crystal	space group	system	method	remark	result
BaSr3Mg2As4	Cm, No. 8	+0.75% strain applied along the [001] axis	DFT (PBEsol)	without LO-TO splitting	highest-frequency Γ mode without LO–TO splitting 275 cm-1
Zn3Cd2In2S8	F222, No. 22	-	DFT (PBEsol)	-	lowest optical-branch frequency at the BZ center (negative for an imaginary mode) 41.15 cm-1
K3SeH	Pm-3m, No. 221	-	HSE06 hybrid DFT	-	mass density 2.372 g/cc; mean nearest-neighbour (NN) spacing 2.799 Å; length of lattice vector a 5.169 Å; average distance from the K site to its 2 nearest neighbors 2.584 Å
SrLi6F8	R-3, No. 148	-	r2SCAN meta-GGA	-	volume per atom 10.5 Å^3/atom
CsCdBiCl6	P312	on the lattice of TlCdBiCl6	DD-r2SCANH	-	computed E_gap 6.32 eV
Zr3TiBi2As2	P3m1, No. 156	constrained to the Zr3TiBi2P2 lattice	DFT (PBEsol)	without LO-TO splitting	highest-frequency Γ mode without LO–TO splitting 308 cm-1
TaCdAg	P4/nmm, No. 129	-	PET-OMat-S (machine-learned potential)	-	ΔEf 0.10 eV atom⁻¹
A15 Ti3Pt	-	+2% (111) biaxial strain	PET-OMAD-S (machine-learned potential)	-	strain energy 10.05 meV/atom; mean biaxial stress (tension positive) 5.226 GPa